DFT results

Li2Sr2AsP [P-6m2, hexagonal] / DFT (r2SCAN) / in-plane (ab) electron effective mass: 0.37 m_0 / effective electron mass in the c direction: 1.1 m_0
hexagonal GdInO3 / r2SCAN shifted to the HSE06 gap / photon energy at which the direct absorption coefficient reaches 1 μm⁻¹: 3.81 eV / calculated E_onset − E_g: 0.37 eV / photon energy at which the direct absorption coefficient reaches 10 μm⁻¹: 4.57 eV / α at 589 nm (direct transitions only): 0.00 per μm / photovoltaic efficiency limit of a 0.5 μm film from direct optical transitions: 0.3 %
rubidium lead magnesium chloride (Rb3PbMg2Cl9) [P-3m1, trigonal] / r2SCAN+rVV10 / cell volume per atom: 27.8 Å³ per atom
V-Zn compound V4Zn [I4/mmm, tetragonal] / DFT (r2SCAN) / number of 3d electrons per vanadium atom in filled states: 4.0 / centroid of the occupied V 3d PDOS (E_F = 0): -1.55 eV / number of 3d electrons per zinc atom in filled states: 9.9 / centroid of the occupied Zn 3d PDOS (E_F = 0): -7.18 eV
HfFe3P2 [C2/m] / DFT (r2SCAN) / total m_s (with SOC): 0.38 μB per formula unit
SrCr2(SeO3)4 [P2/m, monoclinic] / r2SCAN+U shifted to the HSE06 gap / photon energy at which the direct absorption coefficient reaches 1 μm⁻¹: 4.77 eV / calculated E_onset − E_g: 0.07 eV / photon energy at which the direct absorption coefficient reaches 10 μm⁻¹: 5.70 eV / α at 589 nm (direct transitions only): 0.00 per μm / photovoltaic efficiency limit of a 0.5 μm film from direct optical transitions: 0.0 %
C15H12Cl2N2 [P-1, triclinic] / DFT (r2SCAN) / band gap E_g neglecting spin-orbit coupling (r2SCAN): 3.12 eV
aluminum niobium vanadium oxide (AlNbVO6) [P42nm, tetragonal] / r2SCAN+U / Curie–Weiss θ: -5.8 K